DFT results

We ran r2SCAN+rVV10 with PBEsol's Born charges and ε∞ on a SrTiO3/CaHfO3 superlattice (perovskite structure, (001) orientation) (1 and 1 cation planes in turn, stress-free, space group Pc, pseudocubic axes a ≤ b, single domain at 0 K and fixed strain) (remark: this method missed its lab check; the cell is polar, so this may be a frozen ferroelectric's response; omits the quantum motion that keeps real SrTiO3 non-polar) and found that its mean static dielectric constant ε_0 is 44.7, its static dielectric constant along the stacking direction is 51.8, its ε_a(0) is 41.1, its static dielectric tensor component ε_bb is 41.1 and its total (ionic + electronic) dielectric constant in the c direction is 51.9.